rhombohedral InGaSSe (No. 160), sheet, number of layers: 3 by HSE06@PBE -> theoretical band gap 1.5 eV
orthorhombic Na$_{3}$Ag$_{2}$Cl$_{5}$(010) surface (No. 71), film 8.3 angstroms in thickness by PBE0+D3(BJ) -> theoretical band gap 4.3 eV